Calculated properties

crystal; symmetry; case; measured; theory; remark; result
Al2CS; P-4m2; at 4.5 GPa; -; DFT (LDA); -; cell volume per atom 14.3 Å³/atom
sodium aluminum hydride NaAlH2; Cmcm; -; -; DFT-r2SCAN; -; formation enthalpy -0.16 eV atom⁻¹
yttrium scandium gallium nitride YScGa2N4; P4mm; -; -; LC-ωPBE; -; wavenumber of the lowest-lying optical phonon at the Brillouin zone centre (negative if imaginary) -272.7 cm-1
strontium calcium oxide SrCa2O3; P-3m1; pressure: 3 GPa; -; DFT (LDA); -; cell volume per atom 13.7 Å³/atom
titanium nitride Ti2N; R-3m; with the lattice vectors of Mo2N; -; HISS; -; wavenumber of the lowest-lying optical phonon at the Brillouin zone centre (negative if imaginary) 166.6 cm-1
CGeSi6Sn4; C2; +2.4% biaxial strain in (001), no Poisson relaxation; -; DFT-r2SCAN; without LO-TO splitting; highest phonon wavenumber at q = 0 (without LO–TO splitting) 524 cm-1
ordered In1.5Ga0.5Ge2O7; R-3m; -; -; r2SCAN+D3(BJ); -; "ε∞ (isotropic average) 4.295; direction-averaged n(0) 2.072"
intermetallic MoPt2; Immm; -1.5% strain applied along the [100] axis; -; DFT (LDA); -; wavenumber of the lowest-lying optical phonon at the Brillouin zone centre (negative if imaginary) 110.1 cm-1
calcium aluminum oxide Ca3AlO; Pm-3m; -; -; DFT (LDA); -; formation enthalpy -1.47 eV atom⁻¹
ordered InP0.8As0.2; R3m; -; -; DFT-r2SCAN; -; cell volume per atom 26.3 Å³/atom
Sc2RuZn2; I4/mmm; -; -; PET-OMat-S (machine-learned potential); without LO-TO splitting; highest phonon wavenumber at q = 0 (without LO–TO splitting) 311 cm-1
SbPSSe2; Cm; -; -; DFT (LDA); -; maximum zone-centre vibrational frequency of the computational cell 325.0 cm-1
Mg3Zn4O7; R3m; +1% biaxial strain in the (0001) plane; -; DFT-PBEsol; doubtful; low-frequency dielectric constant 8.3
CrNi2; Immm; on the lattice of MoNi2; -; r2SCAN+rVV10; -; "density of states within about 0.2 eV of the Fermi energy 0.989 states/eV per atom; mean Fermi speed 2.683 10⁵ m/s"
Ge3C; R3m; -; -; PET-OMat-S (machine-learned potential); -; "Voigt–Reuss–Hill shear modulus 46.86 GPa; VRH Young's modulus 118.0 GPa; elastic stiffness constant C11 130.7 GPa; elastic stiffness constant C12 43.88 GPa; elastic stiffness constant C13 53.90 GPa; elastic stiffness constant C33 181.3 GPa"
ordered Zn0.25Hg0.75Se; I-42m; -; -; PET-MAD-S 1.6+D3(BJ) (machine-learned potential); -; "elastic stiffness constant C44 23.06 GPa; ν_VRH 0.363; isotropic aggregate VP 3.142 km/s; transverse acoustic velocity vT in polycrystalline form 1.458 km/s; Debye temperature from elastic wave velocities 162.4 K"
RbCsSc2Te4; P-6m2; -; -; DFT (LDA); -; cell volume per atom 32.7 Å³/atom
MgGa2Se3Te; P1; +0.75% uniaxial strain along [010]; -; DFT-PBEsol; -; computed smallest valence-to-conduction band gap at the same k-point 1.626 eV
ordered Ga0.75Al0.25P0.75As0.25; R3m; -; -; PET-OMat-S (machine-learned potential); -; cell volume per atom 21.5 Å³/atom
Hf4AlPb; I422; -; -; DFT-HSE06; without LO-TO splitting; highest phonon wavenumber at q = 0 (without LO–TO splitting) 366 cm-1
L10 IrTa; -; +1.5% strain applied along the [100] axis; -; DFT-HSE06; -; wavenumber of the lowest-lying optical phonon at the Brillouin zone centre (negative if imaginary) 122.1 cm-1
AsO8PTl6; P3; -; -; MACE-MPA-0 (machine-learned potential); -; "Voigt–Reuss–Hill shear modulus 5.30 GPa; VRH Young's modulus 13.05 GPa; maximum zone-centre vibrational frequency of the computational cell 922.3 cm-1; energy relative to the composition-weighted average of Tl3PO4 and Tl3AsO4 in their P63 forms 0.585 meV per atom; ν_VRH 0.231; isotropic aggregate VP 1.531 km/s"
strontium lead telluride SrPb5Te6; C2/m; -; -; DFT-PBEsol; doubtful; "ε∞ (isotropic average) 20.95; direction-averaged n(0) 4.577"
K6O2S; P-31m; -; -; SevenNet-l3i5 (machine-learned potential); -; "Voigt–Reuss–Hill shear modulus 9.36 GPa; VRH Young's modulus 24.82 GPa; elastic stiffness constant C11 40.42 GPa; elastic stiffness constant C12 21.76 GPa; elastic stiffness constant C13 16.59 GPa; elastic stiffness constant C33 28.94 GPa"
Ag2GeTe4Zn; I-42m; -; -; rSCAN; doubtful: it includes the strain energy of another functional's geometry; formation enthalpy -0.19 eV atom⁻¹
ScHfTi2C4; P2/m; -; -; WC; doubtful: it includes the strain energy of another functional's geometry; formation enthalpy -0.83 eV atom⁻¹
intermetallic CaMgInZn3; I4/mmm; -; -; DFT-PBEsol; -; maximum zone-centre vibrational frequency of the computational cell 212.4 cm-1
Na2O8PbSe2; R-3m; -; -; mBJ; -; orientationally averaged effective hole mass (harmonic average) 2.683 m0
zinc-blende CdS; F-43m; +2% uniaxial strain along [001]; unstrained CdS (zincblende, F-43m): band gap 2.4 eV (300 K, direct); AM05; -; computed smallest valence-to-conduction band gap at the same k-point 1.038 eV
LiZrRuSb; F-43m; -; -; LDA (VWN); -; orientationally averaged effective hole mass (harmonic average) 0.672 m0
ordered Mg0.5Hg0.5SiAs1.5P0.5; P1; -; -; DFT (LDA); -; cell volume per atom 22.6 Å³/atom
silver cadmium aluminum telluride AgCd2AlTe4; I-42m; -; -; DFT-r2SCAN; -; "wavenumber of the lowest-lying optical phonon at the Brillouin zone centre (negative if imaginary) 33.11 cm-1; ε∞ (isotropic average) 7.532; direction-averaged n(0) 2.744"